First-principles data

Within HSE06, S on C's site next to interstitial O in 4H-SiC [P63mc] (remark: S_C–O_i(+2) is lower with its parts further apart) is found to have a metastable (+1/+2) thermodynamic transition level above the valence band edge of 2.32 eV and a metastable (+1/+2) thermodynamic transition level below the conduction band edge of 0.82 eV. Within r²SCAN+rVV10, a (100)-oriented surface of TaS3 (tantalum sulfide) [C2/m] (terminated by 2 S over 2 S and 2 S) is found to have a surface energy γ of 0.17 J m⁻².